Crystal; Case; Theory; Remark; ΔE_diss(0 K) [eV]
gas-phase dissociation BMe3(AsH3) → BMe2(AsH3) + CH3; -; ωB97M-V//ωB97X-D3(BJ); not checked against measurements; 4.11
GaCl(OH)2 → GaCl(OH) + OH (gas phase); -; CCSD(T)//ωB97X-D3(BJ); not checked against measurements; 4.40
the gas-phase dissociation MoEt → Mo + C2H5; -; PBE0-D3(BJ)//ωB97X-D3(BJ); not checked against measurements; 1.82
splitting of a free CF3CH2I molecule into neutral CF3CHI and H fragments; parent molecule: 1,1,1-trifluoro-2-iodoethane; ωB97M-V//ωB97X-D3(BJ); not checked against measurements; 4.27
gas-phase dissociation SiMe2Br → SiMeBr + CH3; -; CCSD(T)//ωB97X-D3(BJ); not checked against measurements; 2.35
the gas-phase dissociation SnCl4(py) → SnCl3(py) + Cl; py: pyridine; B2GP-PLYP-D3(BJ)//ωB97X-D3(BJ); not checked against measurements; 3.31
gas-phase dissociation In(OiPr) → In + OiPr; -; PBE0-D3(BJ)//ωB97X-D3(BJ); not checked against measurements; 3.33
splitting of a free RuOCl molecule into neutral RuCl and O fragments; -; r2SCAN-D4//ωB97X-D3(BJ); "not checked against measurements; a ground state's spin is unsure"; 5.20
gas-phase dissociation BEtCl2 → BEtCl + Cl; -; ωB97M-V//ωB97X-D3(BJ); not checked against measurements; 5.31
gas-phase dissociation RhCp(C2H4)(CO) → RhCp(C2H4) + CO; -; B2GP-PLYP-D3(BJ)//ωB97X-D3(BJ); not checked against measurements; 2.34
the gas-phase dissociation NiH(acac) → Ni(acac) + H; acac: acetylacetonato; B2GP-PLYP-D3(BJ)//ωB97X-D3(BJ); not checked against measurements; 1.79
gas-phase dissociation CF3CH=CHCF3 → CF3CHCH + CF3; parent molecule: (E)-1,1,1,4,4,4-hexafluoro-2-butene; B2GP-PLYP-D3(BJ)//ωB97X-D3(BJ); not checked against measurements; 4.58
the gas-phase dissociation Au(OH) → Au + OH; -; CCSD(T)//ωB97X-D3(BJ); not checked against measurements; 2.37
splitting of a free TeO2 molecule into neutral TeO and O fragments; -; r2SCAN-D4//ωB97X-D3(BJ); not checked against measurements; 3.76
gas-phase dissociation MoCl3(OEt) → MoCl3 + OEt; -; r2SCAN-D4//ωB97X-D3(BJ); "not checked against measurements; a structure keeps a stray imaginary mode"; 3.35
Ru(CO)(PF3) → Ru(PF3) + CO (gas phase); -; ωB97M-V//ωB97X-D3(BJ); "not checked against measurements; unsure, as CCSD(T) disagrees; a ground state's spin is unsure"; 1.56
gas-phase dissociation TiF4(thf) → TiF4 + THF; thf: tetrahydrofuran; B2GP-PLYP-D3(BJ)//ωB97X-D3(BJ); not checked against measurements; 0.78
unimolecular gas-phase decomposition of Cu(PF3) to Cu + PF3; -; r2SCAN-D4//ωB97X-D3(BJ); not checked against measurements; 0.68
gas-phase dissociation AlEt2 → AlEt + C2H5; -; PBE0-D3(BJ)//ωB97X-D3(BJ); not checked against measurements; 1.74
splitting of a free ReF3 molecule into neutral ReF2 and F fragments; -; CCSD(T)//ωB97X-D3(BJ); not checked against measurements; 4.49
splitting of a free SiFClBr2 molecule into neutral SiFBr2 and Cl fragments; -; B2GP-PLYP-D3(BJ)//ωB97X-D3(BJ); not checked against measurements; 4.60
the gas-phase dissociation Sb(NH2) → Sb + NH2; -; r2SCAN-D4//ωB97X-D3(BJ); "not checked against measurements; a ground state's spin is unsure"; 2.30
gas-phase dissociation NEtMe2 → NEtMe + CH3; parent molecule: ethyldimethylamine; B2GP-PLYP-D3(BJ)//ωB97X-D3(BJ); not checked against measurements; 3.15
the gas-phase dissociation SbOCl3 → SbOCl2 + Cl; -; PBE0-D3(BJ)//ωB97X-D3(BJ); not checked against measurements; 2.58
gas-phase dissociation InCl2(NEt2) → InCl(NEt2) + Cl; -; B2GP-PLYP-D3(BJ)//ωB97X-D3(BJ); not checked against measurements; 3.62
TiO(OH) → TiO + OH (gas phase); -; B2GP-PLYP-D3(BJ)//ωB97X-D3(BJ); not checked against measurements; 4.56
the gas-phase dissociation GaCl2(NEt2) → GaCl(NEt2) + Cl; -; PBE0-D3(BJ)//ωB97X-D3(BJ); not checked against measurements; 4.28
S(OH)2 → S(OH) + OH (gas phase); -; B2GP-PLYP-D3(BJ)//ωB97X-D3(BJ); not checked against measurements; 3.03
the gas-phase dissociation YS → Y + S; -; B2GP-PLYP-D3(BJ)//ωB97X-D3(BJ); "not checked against measurements; an atom's spin-orbit lowering may be too small"; 5.42
splitting of a free GeCl2(C2H4) molecule into neutral GeCl(C2H4) and Cl fragments; -; r2SCAN-D4//ωB97X-D3(BJ); not checked against measurements; 3.50
the gas-phase dissociation GeH3(NEtMe) → GeH2(NEtMe) + H; -; PBE0-D3(BJ)//ωB97X-D3(BJ); not checked against measurements; 3.19
the gas-phase dissociation allyl → CH2=C=CH2 + H; parent molecule: allyl radical; CCSD(T)//ωB97X-D3(BJ); not checked against measurements; 2.40